When rhombohedral Ta₅V₂ (R-3m) is calculated with PET-OMAD-S (machine-learned potential), the modulus of rigidity (Hill average) is 26.76 GPa, the Hill-averaged Young's modulus is 76.34 GPa, the elastic stiffness c11 is 207.0 GPa, the elastic stiffness c12 is 156.4 GPa, the elastic stiffness c13 is 154.2 GPa and the elastic stiffness c33 is 209.2 GPa.
We ran PET-OMat-S (machine-learned potential) on trigonal Cd₂HgS₂Te (P3m1) and found that its modulus of rigidity (Hill average) is 13.87 GPa, its Hill-averaged Young's modulus is 37.63 GPa, its elastic stiffness c11 is 65.03 GPa, its elastic stiffness c12 is 32.04 GPa, its elastic stiffness c13 is 30.94 GPa and its elastic stiffness c33 is 76.57 GPa.
We ran PET-OMat-S (machine-learned potential) on rhombohedral Cd₆ZnSe₇ (R3m) and found that its modulus of rigidity (Hill average) is 16.21 GPa, its Hill-averaged Young's modulus is 43.46 GPa, its elastic stiffness c11 is 70.20 GPa, its elastic stiffness c12 is 33.54 GPa, its elastic stiffness c13 is 30.44 GPa and its elastic stiffness c33 is 79.05 GPa.
We ran r2SCAN on SnSi4 (C2/m) and found that its modulus of rigidity (Hill average) is 56.55 GPa, its Hill-averaged Young's modulus is 137.9 GPa, its Poisson's ratio νH in the Hill approximation is 0.219, its empirically predicted hardness HV is 8.539 GPa and its longitudinal acoustic velocity (polycrystalline average) is 6.813 km/s.
We ran Stillinger-Weber (force field) on Cd7S4Se3 (Imm2) and found that its modulus of rigidity (Hill average) is 36.71 GPa, its Hill-averaged Young's modulus is 90.87 GPa, its Poisson's ratio νH in the Hill approximation is 0.237, its longitudinal acoustic velocity (polycrystalline average) is 4.507 km/s, its transverse elastic wave velocity in the polycrystal is 2.644 km/s and its θD^el is 294.5 K.
When orthorhombic Ba₂MgCd₃Ge₄ (C222) is calculated with PET-OMat-S (machine-learned potential), the modulus of rigidity (Hill average) is 25.66 GPa, the Hill-averaged Young's modulus is 63.62 GPa, the largest normal-mode wavenumber at the simulation cell's Brillouin-zone center is 219.9 cm-1, the E_mix (ref. BaMg₂Ge₂ and BaCd₂Ge₂, both I4/mmm) is -2.928 meV atom⁻¹, the Poisson's ratio νH in the Hill approximation is 0.240 and the longitudinal acoustic velocity (polycrystalline average) is 3.543 km/s.
When CeIrCoO6 (P312) is calculated with MACE-MPA-0 (machine-learned potential), the modulus of rigidity (Hill average) is 43.09 GPa, the Hill-averaged Young's modulus is 117.7 GPa, the elastic stiffness c11 is 230.5 GPa, the elastic stiffness c12 is 123.3 GPa, the elastic stiffness c13 is 117.7 GPa and the elastic stiffness c33 is 164.8 GPa.
We ran PBEsol on K3F2Br (Immm) and found that its modulus of rigidity (Hill average) is 10.87 GPa, its Hill-averaged Young's modulus is 28.01 GPa, its Poisson's ratio νH in the Hill approximation is 0.289, its longitudinal acoustic velocity (polycrystalline average) is 3.739 km/s and its transverse elastic wave velocity in the polycrystal is 2.037 km/s.
When orthorhombic WMoRu₅Rh (Amm2) is calculated with SevenNet-0 (machine-learned potential), the modulus of rigidity (Hill average) is 63.72 GPa, the Hill-averaged Young's modulus is 178.7 GPa, the Poisson's ratio νH in the Hill approximation is 0.402, the longitudinal acoustic velocity (polycrystalline average) is 5.523 km/s, the transverse elastic wave velocity in the polycrystal is 2.232 km/s and the θD^el is 309.2 K.
We ran PET-OMat-S (machine-learned potential) on rhombohedral ZrGe₃Si₂N₈ (R-3m) and found that its modulus of rigidity (Hill average) is 151.1 GPa, its Hill-averaged Young's modulus is 367.6 GPa, its elastic stiffness c11 is 467.1 GPa, its elastic stiffness c12 is 113.6 GPa, its elastic stiffness c13 is 98.65 GPa and its elastic stiffness c33 is 398.1 GPa.
We ran GAM on tetragonal Mg₂SiTe₄ (I-42m) and found that its modulus of rigidity (Hill average) is 10.96 GPa, its Hill-averaged Young's modulus is 28.28 GPa, its elastic stiffness c11 is 34.10 GPa, its elastic stiffness c12 is 13.05 GPa and its elastic stiffness c13 is 19.22 GPa.
We ran PET-OMAD-S (machine-learned potential) on rhombohedral AlRhF₆ (R-3) and found that its modulus of rigidity (Hill average) is 44.79 GPa, its Hill-averaged Young's modulus is 104.0 GPa, its largest normal-mode wavenumber at the simulation cell's Brillouin-zone center is 649.3 cm-1, its E_mix (ref. RhF₃ and AlF₃, both R-3c) is 54.79 meV atom⁻¹, its Poisson's ratio νH in the Hill approximation is 0.161 and its longitudinal acoustic velocity (polycrystalline average) is 4.982 km/s.
When orthorhombic Sc₂Mn₃RuSi₄ (C222) is calculated with MACE-MPA-0 (machine-learned potential), the modulus of rigidity (Hill average) is 64.47 GPa, the Hill-averaged Young's modulus is 164.1 GPa, the largest normal-mode wavenumber at the simulation cell's Brillouin-zone center is 429.2 cm-1, the E_mix (ref. ScMn₂Si₂ and ScRu₂Si₂, both I4/mmm) is 4.989 meV atom⁻¹, the Poisson's ratio νH in the Hill approximation is 0.273 and the longitudinal acoustic velocity (polycrystalline average) is 6.327 km/s.
We ran PET-OMat-S+D3(BJ) (machine-learned potential) on monoclinic OsHBr₆ (C2/m) and found that its modulus of rigidity (Hill average) is 8.23 GPa, its Hill-averaged Young's modulus is 20.07 GPa and its Poisson's ratio νH in the Hill approximation is 0.219.
We ran SevenNet-0 (machine-learned potential) on rhombohedral strontium carbonate (SrCO₃) (R3m) and found that its modulus of rigidity (Hill average) is 27.28 GPa, its Hill-averaged Young's modulus is 68.91 GPa, its elastic stiffness c11 is 125.3 GPa, its elastic stiffness c12 is 39.84 GPa, its elastic stiffness c13 is 25.55 GPa and its elastic stiffness c33 is 51.10 GPa. When SrCO3 (strontianite (aragonite type), Pnma) is measured, the shear modulus is 32 GPa (single crystal, 298 K, aggregate from single-crystal stiffnesses, Brillouin spectroscopy).
When cubic Ir₂CuGa (Fm-3m) is calculated with PET-OMat-S (machine-learned potential), the modulus of rigidity (Hill average) is 87.29 GPa, the Hill-averaged Young's modulus is 232.2 GPa, the elastic stiffness c11 is 300.4 GPa, the elastic stiffness c12 is 190.9 GPa, the elastic stiffness c44 is 119.3 GPa and the Poisson's ratio νH in the Hill approximation is 0.330.
We ran PET-OMat-S (machine-learned potential) on tetragonal Sr₃STe₂ (I4/mmm) and found that its modulus of rigidity (Hill average) is 22.70 GPa, its Hill-averaged Young's modulus is 56.10 GPa, its elastic stiffness c11 is 63.93 GPa, its elastic stiffness c12 is 28.54 GPa, its elastic stiffness c13 is 12.85 GPa and its elastic stiffness c33 is 82.50 GPa.
When tetragonal Ga₄CO₄ (I-4) is calculated with SevenNet-l3i5+D3(BJ) (machine-learned potential), the modulus of rigidity (Hill average) is 42.04 GPa, the Hill-averaged Young's modulus is 111.0 GPa, the elastic stiffness c11 is 136.3 GPa, the elastic stiffness c12 is 82.41 GPa, the elastic stiffness c13 is 88.53 GPa and the elastic stiffness c33 is 135.2 GPa.
When rhombohedral In₄Ga₃As₇ (R3m) is calculated with PET-OMAD-S (machine-learned potential), the modulus of rigidity (Hill average) is 28.50 GPa, the Hill-averaged Young's modulus is 73.18 GPa, the elastic stiffness c11 is 99.17 GPa, the elastic stiffness c12 is 36.27 GPa, the elastic stiffness c13 is 31.57 GPa and the elastic stiffness c33 is 110.5 GPa.
We ran MACE-MPA-0 (machine-learned potential) on tetragonal ScZr₃Ga₂ (P-4m2) and found that its modulus of rigidity (Hill average) is 27.84 GPa, its Hill-averaged Young's modulus is 74.74 GPa, its elastic stiffness c11 is 99.01 GPa, its elastic stiffness c12 is 86.75 GPa, its elastic stiffness c13 is 49.80 GPa and its elastic stiffness c33 is 141.7 GPa.
When tetragonal WRh₂Al (P4/mmm) is calculated with PET-MAD-S 1.6 (machine-learned potential), the modulus of rigidity (Hill average) is 117.8 GPa, the Hill-averaged Young's modulus is 299.0 GPa, the elastic stiffness c11 is 416.2 GPa, the elastic stiffness c12 is 94.46 GPa, the elastic stiffness c13 is 155.2 GPa and the elastic stiffness c33 is 301.9 GPa.
We ran SevenNet-0 (machine-learned potential) on rhombohedral CdHg₂Zn₂S₅ (R3m) and found that its modulus of rigidity (Hill average) is 17.27 GPa, its Hill-averaged Young's modulus is 46.84 GPa, its elastic stiffness c11 is 79.95 GPa, its elastic stiffness c12 is 41.43 GPa, its elastic stiffness c13 is 36.91 GPa and its elastic stiffness c33 is 98.80 GPa.
We ran SevenNet-0+D3(BJ) (machine-learned potential) on LiLu2NbO6 (R3) and found that its modulus of rigidity (Hill average) is 47.36 GPa, its Hill-averaged Young's modulus is 113.9 GPa, its elastic stiffness c11 is 186.0 GPa, its elastic stiffness c12 is 80.75 GPa, its elastic stiffness c13 is 24.02 GPa and its elastic stiffness c33 is 60.12 GPa.
When tetragonal ordered Cd₀.₇₅Zn₀.₂₅Se (P-4m2) is calculated with PET-MAD-S 1.6 (machine-learned potential), the modulus of rigidity (Hill average) is 18.75 GPa, the Hill-averaged Young's modulus is 50.10 GPa, the elastic stiffness c11 is 79.62 GPa, the elastic stiffness c12 is 27.90 GPa, the elastic stiffness c13 is 43.84 GPa and the elastic stiffness c33 is 68.82 GPa.
We ran PET-OMat-S (machine-learned potential) on tetragonal Y₂CoPdC (P4/mmm) and found that its modulus of rigidity (Hill average) is 50.85 GPa, its Hill-averaged Young's modulus is 132.5 GPa, its elastic stiffness c11 is 203.0 GPa, its elastic stiffness c12 is 53.25 GPa, its elastic stiffness c13 is 46.92 GPa and its elastic stiffness c33 is 325.9 GPa.
We ran PET-OMat-S (machine-learned potential) on tetragonal ScPt₆Al (P4/mmm) and found that its modulus of rigidity (Hill average) is 75.67 GPa, its Hill-averaged Young's modulus is 201.9 GPa, its elastic stiffness c11 is 269.7 GPa, its elastic stiffness c12 is 167.5 GPa, its elastic stiffness c13 is 171.4 GPa and its elastic stiffness c33 is 266.4 GPa.
We ran PBEsol on orthorhombic TaNb₅As₂P₄ (Imm2) and found that its modulus of rigidity (Hill average) is 109.6 GPa, its Hill-averaged Young's modulus is 277.2 GPa, its Poisson's ratio νH in the Hill approximation is 0.264, its longitudinal acoustic velocity (polycrystalline average) is 6.575 km/s, its transverse elastic wave velocity in the polycrystal is 3.721 km/s and its θD^el is 488.3 K.
When Ba3CaS4 (Cmmm) is calculated with SevenNet-l3i5 (machine-learned potential), the modulus of rigidity (Hill average) is 21.76 GPa, the Hill-averaged Young's modulus is 55.99 GPa, the largest normal-mode wavenumber at the simulation cell's Brillouin-zone center is 234.2 cm-1, the Poisson's ratio νH in the Hill approximation is 0.286, the longitudinal acoustic velocity (polycrystalline average) is 4.335 km/s and the transverse elastic wave velocity in the polycrystal is 2.372 km/s.
We ran PET-OMat-S (machine-learned potential) on Ag2SnSSe2 (Cmc21) and found that its modulus of rigidity (Hill average) is 12.20 GPa, its Hill-averaged Young's modulus is 33.37 GPa, its Poisson's ratio νH in the Hill approximation is 0.368, its longitudinal acoustic velocity (polycrystalline average) is 3.319 km/s, its transverse elastic wave velocity in the polycrystal is 1.516 km/s and its θD^el is 168.9 K.
We ran PBEsol on Rh4Bi4Se3S (R3) and found that its modulus of rigidity (Hill average) is 61.20 GPa, its Hill-averaged Young's modulus is 157.3 GPa, its largest normal-mode wavenumber at the simulation cell's Brillouin-zone center is 286.9 cm-1, its E_mix (ref. RhBiSe and RhBiS, both P213) is 6.534 meV atom⁻¹, its Poisson's ratio νH in the Hill approximation is 0.285 and its longitudinal acoustic velocity (polycrystalline average) is 4.434 km/s.
When orthorhombic ordered Rb₀.₆Na₀.₄I (Immm) is calculated with HISS, the modulus of rigidity (Hill average) is 5.99 GPa, the Hill-averaged Young's modulus is 15.51 GPa, the largest normal-mode wavenumber at the simulation cell's Brillouin-zone center is 166.8 cm-1, the Poisson's ratio νH in the Hill approximation is 0.293, the longitudinal acoustic velocity (polycrystalline average) is 2.346 km/s and the transverse elastic wave velocity in the polycrystal is 1.269 km/s.
We ran r2SCAN on monoclinic LaCuSe₂ (C2/m) and found that its modulus of rigidity (Hill average) is 21.21 GPa, its Hill-averaged Young's modulus is 56.13 GPa, its Poisson's ratio νH in the Hill approximation is 0.323, its longitudinal acoustic velocity (polycrystalline average) is 3.754 km/s and its transverse elastic wave velocity in the polycrystal is 1.918 km/s.